Simulation summary

Si_2O≡Si dangling bond near the Si(001)/HfO2 interface, 0.4 Å into the Si from interface 1, the upper (001) face of Si against HfO2, total charge 0, reaction: Si• + HF → Si-F + H by r2SCAN+rVV10 (remark: one path at one site in one model; an end point may not be fully relaxed; not checked against measurements) => ΔE_rxn (separated reactants → separated products) -0.32 eV
Si dangling bond back-bonded to three O atoms near the interface of SiO2 on the polar (0001) and (000-1) faces of 4H-SiC, 4.6 Å into the amorphous SiO2 from interface 1, the Si face, (0001), of 4H-SiC against SiO2, total charge 0, reaction: Si• + HF → Si-F + H by HISS (remark: one path at one site in one model; an end point may not be fully relaxed; not checked against measurements) => ΔE_rxn (separated reactants → separated products) -1.09 eV